Calculated properties

formula  space group  theory  incompressibility [GPa]
GeSiO4  I-4  r2SCAN  28
AlCr2TaC2  P63/mmc  r2SCAN  182